First-principles data

DFT (PBE) predicts that NiPd (P4/mmm) (P4/mmm order with 22% unlike pairs) has a magnetic moment per atom of 0.47 μB per atom.